calcium dihydride (Fm-3m) by r2SCAN0 → calculated lowest direct bandgap 5.258 eV
ruthenium tetraoxide (C2/c), +2% biaxial strain in the (001) plane by rev-vdW-DF2 → effective mass of electrons 2.43 m₀